We ran DFT-r2SCAN on monoclinic NbY5N6 (space group C2/m) and found that its field gradient Vzz (Nb) is 1.48 ×10²¹ V/m², its field gradient's asymmetry (Nb) is 0.33, its quadrupole coupling size (Nb) is 11.5 MHz and its highest NQR line (Nb) is 1.89 MHz.
We ran DFT-r2SCAN on monoclinic ZrScS3 (space group P2_1/m) and found that its mean Bader basin volume (Sc) is 10.3 Å³, its mean Bader basin volume (Zr) is 13.2 Å³ and its mean Bader basin volume (S) is 27.8 Å³.